We ran r2SCAN+rVV10 on monoclinic Hf0.5Zr0.5O2, space group P21/c, doped with calcium (3.12% of cation sites) and containing 1.56% compensating oxygen vacancies (clamped to the polar phase's (111) plane at -1% biaxial strain, in its own lowest orientation, one quasi-random Zr16Hf15CaO63 cell) (remark: the monoclinic phase is strongly distorted) and found that its ECN(Ca) is 5.8, its mean bond length at Ca sites is 2.280 Å, its ECN(Hf) is 6.3, its mean bond length at Hf sites is 2.110 Å, its ECN(Zr) is 6.3 and its mean bond length at Zr sites is 2.129 Å.

We ran r2SCAN+rVV10 on K-doped polar orthorhombic ZrO2 (Pca2₁) with K on 6.25% of cation sites and charge-compensating vacancies on 4.69% of O sites (stress-free, one quasi-random Zr30K2O61 cell, single domain, axis 1 the long one and 3 along the polarization as counted from fluorite) (remark: not checked against measurements; a more distorted form of the stress-free polar phase is lower) and found that its C11 is 336 GPa, its C22 is 310 GPa, its C33 is 317 GPa, its C23 is 108 GPa, its C13 is 105 GPa and its C12 is 130 GPa.

We ran transition-state theory on r2SCAN+rVV10 on the reaction Si-N + HF → Si-F + H-N of one molecule with one Si-N bond in hydrogenated amorphous silicon nitride (SiN:H) with 20% H (modelled as Si44N62H26) (at one 1.86 Å bond picked for a low product, with the attacked Si bonded to 4 N, and the leaving N to 3 Si at angles of 120° and 128° to the bond) (remark: not checked against measurements; the glass is a bond-switching model; no tunnelling or back reaction) and found that its log₁₀ A (pre-exponential factor A in s⁻¹, with zero-point correction, 25 °C) is 13.5, its decadic logarithm of the rate coefficient in s⁻¹ for a molecule in the site neighbouring the bond at 400 °C is 7.6, its log10 of the number of reactions per bond per second at 400 °C when equilibrated with the gas at 1 bar is -0.6, its log₁₀ A (pre-exponential factor A in s⁻¹, with zero-point correction, 400 °C) is 12.9, its decadic logarithm of the rate coefficient in s⁻¹ for a molecule in the site neighbouring the bond at 900 °C is 9.7 and its log10 of the number of reactions per bond per second at 900 °C when equilibrated with the gas at 1 bar is 1.9.

We ran HSE06-D3//r2SCAN+rVV10 on SiMe3Cl adsorbed on hydroxylated wurtzite ZnO(10-10), with 3.0 terminal OH, 3.0 bridging OH and 3.0 H2O per nm² (coverage 0.75 per nm², reacted: split into SiC3H10O (with OH from the surface, unbound) and Cl (on Zn), 1 Si-Cl bond opened) (remark: not checked against measurements; other products may be lower) and found that its adsorption energy with surface reaction, referenced to the gas-phase molecule (exothermic negative) is -1.46 eV.